Calculated properties

Within PBEsol on HSE06 geometries, the complex formed by aluminum substituting for hafnium and a vacancy on the oxygen sublattice in ordered Hf0.5Zr0.5O2 in Pc (polar orthorhombic phase, Hf and Zr in alternate (001) planes, charge +2, spin 1/2, on the O site with 2 Hf and 2 Zr at a mean 2.19 Å, about C1 symmetry, nucleus: Zr with 7 O at 2.01 to 2.36 Å, 2.36 Å from the atom with the most spin) (remark: the isotropic part lacks core polarization) is found to have an axial hyperfine parameter b of ⁹¹Zr (defined by A∥ = a + 2b) of -0.75 MHz.

Nitrogen at an interstitial site in baddeleyite (ZrO2) (charge +2, spin 1/2, about C1 symmetry, nucleus: Zr with 7 O at 2.04 to 2.46 Å, 3.3 Å from the atom with the most spin) was studied in HSE06 (remark: the isotropic part lacks core polarization), where its axial hyperfine parameter b of ⁹¹Zr (defined by A∥ = a + 2b) equals -1.35 MHz.